Calculated properties

Q: What does r2SCAN+rVV10 give for t-phase ZrO$_{2}$ (P42/nmc) with 6.25% Gd (cation-site basis) and 1.56% compensating O vacancies (O-site basis) (epitaxially strained to the (111) plane of the polar phase at +2% biaxial strain, in its own lowest-energy orientation, single Zr$_{30}$Gd$_{2}$O$_{63}$ SQS) (remark: the tetragonal cell is distorted, and is tetragonal only on average)?
A: The mass density ρ is 6.084 g/cm^3 and the effective frequency of the polar lattice vibrations is 197 cm^-1.

Task: estimate the DFT-PBEsol result for randomly placed Al vacancies in ZrAl (Cmcm, no. 63) (12% of Al sites, equivalent to 6.2 per 100 total lattice sites).
Answer: ρ$_{calc}$ 5.10 g/cm^3 and volume change relative to the perfect crystal with the same number of lattice sites (uncertainty at least 0.5 percentage points) -2.6 %